DFT results

r²SCAN gives a (110)-oriented surface of zirconium oxide Zr2O (Pnnm) a surface energy σ of 1.9 J m-2. r²SCAN+rVV10 gives the (0001) surface of Li2ThP2 (P-3m1) a surface energy σ of 0.5 J m-2. GGA-PBEsol predicts that the (100) surface of LuZrCo4 (F-43m) (no spin) has a surface energy σ of 2.4 J m-2. r²SCAN gives a (0001)-oriented surface of silver selenide AgSe (R-3m) a surface energy σ of 0.1 J m-2. r²SCAN predicts that the (001) surface of VMoO5 (P4/n) has a surface energy σ of 0.1 J m-2. r²SCAN gives the (114) AgCuHgGeTe4 surface (I-4) a surface energy σ of 0.3 J m-2. r²SCAN+rVV10 gives a (110)-oriented surface of sodium beryllium boride NaBeB4 (Cmcm) a surface energy σ of 1.1 J m-2. r²SCAN+rVV10 gives a (001)-oriented surface of rubidium thallium phosphide Rb2TlP7 (P1) (remark: perhaps lowered by a distortion) a surface energy σ of 0.4 J m-2. r²SCAN gives a (032)-oriented surface of gadolinium niobium oxide GdNbO3 (Pca21) (remark: may be polar) a surface energy σ of 1.7 J m-2. r²SCAN+rVV10 predicts that the (21-31) CsRu(CN)3 surface (R3m) has a surface energy σ of 0.7 J m-2. r²SCAN predicts that a (11-21)-oriented surface of GdFeNi4 intermetallic (P6/mmm) has a surface energy σ of 2.1 J m-2. r²SCAN gives the (110) surface of MgSnP2 (P-4m2) a surface energy σ of 0.8 J m-2. r²SCAN predicts that a (310)-oriented surface of Hf2Ni2Sn intermetallic (P42/mnm) (without spin polarization) has a surface energy σ of 2.0 J m-2. r²SCAN gives the (11-22) AlB2-type YB2 surface a surface energy σ of 2.0 J m-2. r²SCAN+rVV10 predicts that a (01-11)-oriented surface of Au2Cd3 intermetallic (P-3m1) has a surface energy σ of 0.9 J m-2. r²SCAN+rVV10 gives a (311)-oriented surface of actinium bismuth oxide Ac2BiO2 (Cmce) (remark: perhaps lowered by a distortion) a surface energy σ of 0.9 J m-2.